Calculated properties

zinc indium gallium oxide ZnInGaO₄ (space group R3m), Zr-for-Zn substitution / r²SCAN / Bader charge on Zr for defect charge state q = +2: 2.59 e
gas-phase reaction TiEt3 → TiEt2 + Et / a collision-limit estimate on ωB97M-V//PBE0-D3(BJ) (remark: not checked against measurements) / log10 of the upper-bound first-order rate constant (s⁻¹) in the high-pressure limit at 200 °C: -8.2 / log10 of the upper-bound first-order rate constant (s⁻¹) in the high-pressure limit at 300 °C: -3.5 / log10 of the upper-bound first-order rate constant (s⁻¹) in the high-pressure limit at 400 °C: -0.2
Mo (110), bare, reaction Mo(PhEt)2 → C16H19Mo* + H* (by C-H scission; Mo(PhEt)2 = bis(ethylbenzene)molybdenum) at a full inhibitor layer of acetylacetone (enol) (bound by Hacac → C5H7O2* + ½ H2; 3.3 per nm²), 1.54 nm² cell / r2SCAN+rVV10 / q_Bader of the reacting C atom at the transition state: -0.27 e / q_Bader of the reacting H atom at the transition state: -0.21 e
SiHMe3 adsorbed on bare β-Ga2O3(010), coverage 0.73 per nm², reacted: split into SiC3H9 (on O) and H (on Ga), 1 Si-H bond opened / rev-vdW-DF2//r2SCAN+rVV10 (remark: not checked against measurements; the surface is metastable, as it has a lower form; other products may be lower) / energy of reactive adsorption from the gas phase, negative for exothermic adsorption: -2.89 eV
CH₃NCH₂CHN(CH₂)CH₃ adsorbed on the Ni/Si termination of NiSi(111) / rev-vdW-DF2 / d_min(C–Si), adsorbate C to surface Si: 1.93 Å / d_min(N–Ni), adsorbate N to surface Ni: 2.15 Å / d_min(N–Si), adsorbate N to surface Si: 1.76 Å / maximum C–N bond distance in the adsorbate: 1.52 Å / d_C–C of the adsorbed species: 1.56 Å
NH₂/OH/NH-terminated amorphous Si₂N₂O (1.7, 3.4 and 3.4 groups/nm², respectively), reaction O-H* + SiH4 → O-SiH3* + H2, 1.18 nm² cell, gas at 10 Pa / transition-state theory on ωB97M-V//r2SCAN+rVV10 (remark: r2SCAN+rVV10 missed its lab check on sticking probabilities; its edge-sharing tetrahedra may be unusually reactive; one patch of a glass that a learned potential made; the slab has a lower form) / log10 of the net turnover frequency in s⁻¹ at 150 °C, neglecting competing reactions: -12.4 / log10 of the net turnover frequency in s⁻¹ at 250 °C, neglecting competing reactions: -9.7 / log10 of the net turnover frequency in s⁻¹ at 350 °C, neglecting competing reactions: -7.9 / log10 of the net turnover frequency in s⁻¹ at 450 °C, neglecting competing reactions: -6.5
otherwise H-covered Si(001)-(2×1) with SB steps (rebonded), reaction AsH3(g) → AsH2* + H* (dissociative adsorption) at the two atoms of the upper terrace's last dimer (bare Si and bare Si), 4.73 nm² cell / transition-state theory on rev-vdW-DF2//r2SCAN+rVV10 (remark: r2SCAN+rVV10 missed its lab check on barriers) / log10 of the surface reaction rate constant in s⁻¹, starting from the adsorbed state, at 800 °C: 10.9 / log10 of the surface reaction rate constant in s⁻¹, starting from the adsorbed state, at 1000 °C: 11.2
ferroelectric orthorhombic HfO₂, H interstitial, charge +1, C1 symmetry / r²SCAN / H-O bond distance at the defect site: 0.974 Å / H···O distance from the defect H atom to the nearest acceptor it points toward: 1.967 Å / total magnetic moment (spin contribution): 0 μB
[TeF₆]²⁻ dianion in the aqueous phase, octahedral, singlet / ωB97M-V/SMD//B3LYP-D4 with no outer waters / lowest Te–F Wiberg bond index: 0.40 / greatest Wiberg index W(Te–F): 0.41
amorphous In-Ga-Zn oxide (In:Ga:Zn = 5:1:3), O atom (bonded to 4 In; 2.63 Å from the defect) at interstitial H (charge -1; as H on metal; nearest metals In at 1.8 Å, In at 2.3 Å, In at 2.4 Å, Zn at 2.7 Å and In at 3.4 Å) / r²SCAN (remark: not checked against measurements; a learned potential made the glass; usually not the lowest form at this charge; includes a lasting rearrangement of the glass; without the cell's charged background, about 0.2 eV higher per unit of positive charge; with the core hole its sign may differ) / O 1s binding energy shift in the initial-state approximation, relative to the O mean in the pristine film: 0.10 eV / O 1s BE shift (initial state only, same atom, defective minus pristine): -0.14 eV
initially bare cubic TaN(100), after adsorbing 20.8 Cl per nm², reaction HCl(g) → Cl(surface) + 1/2 H2(g), 0.77 nm² cell / rev-vdW-DF2//r2SCAN+rVV10 (remark: not checked against measurements; a rebuilt layer, which a real surface needn't reach; r2SCAN+rVV10's magnetism here may be an artefact; the slab may be too thin; the starting surface has a lower form) / ΔEr averaged over coverage from 0 to this value: -1.24 eV
H interstitial near the amorphous Al₂O₃/amorphous InGa₃Zn₂O₈ interface, 2.6 Å into the amorphous Al2O3 from interface 1, bonded to 1 O at charge +1, bonded to 1 Al at charge -1, Fermi level at the VBM of amorphous InGa3Zn2O8, against H2 molecules / r²SCAN (remark: one site in one model; not checked against measurements) / formation energy of the defect with charge q = +1: -2.36 eV / formation energy of the defect with charge q = 0: 2.38 eV / formation energy of the defect with charge q = -1: 3.91 eV
TaSi2 (space group P6222), Au on Si's site / PBEsol on r2SCAN geometries (remark: not checked against measurements) / solution energy of Au relative to bulk Au and bulk Si: 1.50 eV
gas-phase reaction LaCp3 + HF → LaCp2F + CpH / transition-state theory on PBE0-D3(BJ) (remark: not checked against measurements; the saddle lies below the separated products; the reactants first form a complex; the barrier from the reactants' complex may be much higher) / log10(k′/s⁻¹), with k′ the pseudo-first-order rate constant at 100 Pa co-reactant and 200 °C: 5.6 / log10(k′/s⁻¹), with k′ the pseudo-first-order rate constant at 100 Pa co-reactant and 300 °C: 5.2 / log10(k′/s⁻¹), with k′ the pseudo-first-order rate constant at 100 Pa co-reactant and 400 °C: 5.0
F-doped silicon oxide (SiOF) with 7 at.% F (amorphous Si₃₆F₈O₆₈ model), reaction Si-F + HBr → Si-Br + HF of one molecule with one Si-F bond, at one 1.58 Å bond picked for a low product, with the attacked Si bonded to 1 F and 3 O, and the leaving F to 1 Si, at the transition state / r2SCAN+rVV10 (remark: the glass is a bond-switching model) / imaginary normal-mode frequency with the remainder of the glass matrix immobilized: 437 cm^-1 / distance of the departing fluorine atom from the attacked silicon atom: 1.81 Å / distance between the attacked Si and the Br of the molecule: 2.60 Å / d(Br_molecule–H_transferred): 1.60 Å / F···H distance (leaving atom to transferred atom): 1.25 Å
CH₃CHCHC(ads) → CH₃CCHC(ads) + H(ads) on CoSi(100) with mixed Co/Si termination / harmonic transition-state theory on rev-vdW-DF2 (remark: this method missed its lab check on barriers) / log10 of the forward rate coefficient in s⁻¹ at 200 °C: 6.4 / log10 of the forward rate coefficient in s⁻¹ at 300 °C: 7.6 / log10 of the forward rate coefficient in s⁻¹ at 400 °C: 8.5 / log10 of the reverse rate coefficient in s⁻¹ per surface site at 300 °C, for unit coverages of the reacting species: 8.3
a regular Si-N bond near the interface of nitrided SiO2 on 4H-SiC(11-20), 0.8 Å into the 4H-SiC from interface 1, total charge 0, reaction: among the atoms of Si-N + HF, a step that breaks F-H and forms Si-F and N-H / HISS (remark: one path at one site in one model; a more direct path may be much lower; not checked against measurements) / apparent activation energy relative to the separated neutral site and gas-phase HF: 1.74 eV
the aqueous cleavage of the Al-F bond of AlF2(H2O)3-F by HF, 3 further explicit waters, etchant at 1 mol/L, a path on which the metal first binds the new group / ωB97M-V/C-PCM//B3LYP-D4 (remark: this method missed its lab check) / reactant-complex free energy at 25 °C, referenced to the free reactants: -4.5 kJ/mol / Gibbs free energy of the first transition state (Al-F bond formation and H transfer) relative to the separated reactants at 25 °C: 21.8 kJ/mol / relative free energy of the pre-cleavage intermediate carrying a new non-aqua ligand on the metal (25 °C, sum of isolated reactants set to zero): -2.0 kJ/mol / G_rel of transition state 2 (H transfer and Al–F bond rupture, 25 °C, zero at the isolated reactants): 22.4 kJ/mol / Gibbs free energy of the product complex relative to the separated reactants at 25 °C: 9.5 kJ/mol
one ruthenium atom on an unsupported, defect-free monolayer of 1H-MoSe₂ / HSE06+rVV10 on r2SCAN+rVV10 geometries (remark: the same calculation in r2SCAN+rVV10 missed its lab check) / energy at the top of the pass-through barrier, relative to the atom far from the sheet: -1.09 eV
decomposition of adsorbed SiCl₃N(C(CH₃)(NCH₃))(CH₃) to adsorbed SiCl₂N(C(CH₃)(NCH₃))(CH₃) and adsorbed Cl over the Ru/Si-terminated (110) surface of RuSi in the CsCl structure / optB88-vdW//rev-vdW-DF2 (remark: not checked against measurements; an adsorbed state has a lower form, perhaps behind a barrier; a lower, chelated state may have been missed) / reaction energy with each species adsorbed separately: -1.39 eV
WF₃(ads) on W(110) / r2SCAN+rVV10//rev-vdW-DF2 (remark: the same calculation in rev-vdW-DF2 missed its lab check) / adsorbate binding energy (negative = attractive): -5.61 eV / formation energy w.r.t. W(s) + HF(g) + H₂(g): -3.50 eV
removal of the CH₃N(CH₃)CH₂C(CH₃)O ligand from adsorbed Cu(CH₃N(CH₃)CH₂C(CH₃)O) on Cu(111) to form Cu* + CH₃N(CH₃)CH₂C(CH₃)O* / rev-vdW-DF2 (remark: this method puts whole depositions too far uphill) / reaction energy with each species adsorbed separately: 0.63 eV
regular Al-O bond near the interface of orthorhombic Hf0.5Zr0.5O2(100) on amorphous Al2O3, 1.1 Å into the amorphous Al2O3 from interface 1, total charge 0, reaction: Al-O + H2 → Al-H + H-O / HISS + transition-state theory with a kT/h prefactor (remark: one path at one site in one model; not checked against measurements) / decadic logarithm of the forward rate constant in 1/s, corrected for zero-point energy, at 125 °C: 3.8 / decadic logarithm of the forward rate constant in 1/s, corrected for zero-point energy, at 400 °C: 7.8 / log10 k_−1 (k_−1 in s⁻¹, reverse step, ZPE-corrected) at 125 °C: 6.1 / log10 k_−1 (k_−1 in s⁻¹, reverse step, ZPE-corrected) at 400 °C: 9.1
bare Cu(111) versus methylated amorphous SiO₂ (a model of SiOCH), with 2.8 Si-CH₃ and 1.4 OH per nm², initial uptake of bis(cyclopentadienyl)cobalt after the inhibitor aniline (100 Pa; a full layer wherever it stays), precursor at 10 Pa / transition-state theory on optB88-vdW//r2SCAN+rVV10 (no better than guessing on published processes) (remark: r2SCAN+rVV10 missed its lab check on sticking probabilities; first steps on ideal surfaces, not a film's selectivity; one patch of a glass that a learned potential made; the slab may have a lower form; this approach missed its lab check on selectivity; uptake on Cu(111) is rough; uptake on SiOCH is rough) / log10[uptake rate on Cu(111) / uptake rate on SiOCH] at 150 °C: 6.9 / log10[uptake rate on Cu(111) / uptake rate on SiOCH] at 250 °C: 4.5 / log10[uptake rate on Cu(111) / uptake rate on SiOCH] at 350 °C: 3.0